Calculations on the reaction Al(CH3CH(CH2)CH3)* + H* → Al* + CH3CH(CH3)CH3* on Al/Cu-terminated θ-CuAl2(101) with rev-vdW-DF2 (remark: this method puts whole depositions too far uphill) yield a reaction energy E_rxn, non-interacting separate adsorbates of -0.16 eV.
Calculations on the reaction CH3CH2OH* → CH2CH2OH* + H* on Ir(111) precovered with 2.9 CH2CHCH2 per nm² (1.03 nm² cell) with rev-vdW-DF2 (remark: not checked against measurements) yield a reaction energy E_rxn, non-interacting separate adsorbates of -0.10 eV.